{"formula": "Ca2RhPdN", "sg": "#123", "xc": "r2SCAN meta-GGA", "σ_abs/V for a small spherical nanoparticle in water at λ = 400–700 nm [μm²/μm³]": 30, "σ_abs/V for a small spherical nanoparticle in water at λ = 700–1350 nm [μm²/μm³]": 5.7}
{"formula": "Mg3Ag2Zn9", "sg": "#71", "xc": "r2SCAN meta-GGA", "σ_abs/V for a small spherical nanoparticle in water at λ = 400–700 nm [μm²/μm³]": 9.5, "σ_abs/V for a small spherical nanoparticle in water at λ = 700–1350 nm [μm²/μm³]": 2.2}
{"formula": "Ba2Ga3Al5", "sg": "Ibam", "xc": "r2SCAN meta-GGA", "σ_abs/V for a small spherical nanoparticle in water at λ = 400–700 nm [μm²/μm³]": 10, "σ_abs/V for a small spherical nanoparticle in water at λ = 700–1350 nm [μm²/μm³]": 4.4}
{"formula": "Sc8PSe3S3", "sg": "#166", "xc": "r2SCAN meta-GGA", "σ_abs/V for a small spherical nanoparticle in water at λ = 400–700 nm [μm²/μm³]": 31, "σ_abs/V for a small spherical nanoparticle in water at λ = 700–1350 nm [μm²/μm³]": 8.5}
{"formula": "SrRhPdBi2", "sg": "#11", "xc": "r2SCAN+rVV10", "σ_abs/V for a small spherical nanoparticle in water at λ = 400–700 nm [μm²/μm³]": 26, "σ_abs/V for a small spherical nanoparticle in water at λ = 700–1350 nm [μm²/μm³]": 6.3}
{"formula": "Pt4Cd3Al", "sg": "#123", "xc": "r2SCAN meta-GGA", "σ_abs/V for a small spherical nanoparticle in water at λ = 400–700 nm [μm²/μm³]": 21, "σ_abs/V for a small spherical nanoparticle in water at λ = 700–1350 nm [μm²/μm³]": 5.1}
{"formula": "Y2Pt2In3", "sg": "#12", "xc": "r2SCAN meta-GGA", "σ_abs/V for a small spherical nanoparticle in water at λ = 400–700 nm [μm²/μm³]": 20, "σ_abs/V for a small spherical nanoparticle in water at λ = 700–1350 nm [μm²/μm³]": 5.3}
{"formula": "Zr6InBi", "sg": "Amm2", "xc": "r2SCAN meta-GGA", "σ_abs/V for a small spherical nanoparticle in water at λ = 400–700 nm [μm²/μm³]": 14, "σ_abs/V for a small spherical nanoparticle in water at λ = 700–1350 nm [μm²/μm³]": 5.1}